Calculated properties

r²SCAN on r²SCAN+rVV10 geometries predicts that a surface Ta atom (bonded to 5 N, and to 2 N of the adsorbate; 0.5 Å below the adsorbate-free surface's top heavy atom) beside intact adsorbed N2 on clean c-TaN(100) with a distorted structure (surface coverage 0.65 nm⁻²) (remark: the thin slab distorts; the surface is metastable, as it has a lower form) has a net Bader charge of the tantalum atom in the ground state of 1.93 e and a Bader charge of Ta with the core hole (hole charge included) of 1.47 e.